Simulation summary

r2SCAN meta-GGA predicts that intermetallic YCoSn (space group Pnma) has a magnetic moment of 0.00 μB per atom.

r2SCAN meta-GGA gives the niobium manganese boride Nb2MnB2 (space group P4/mbm) a magnetic moment of 0.00 μB per atom.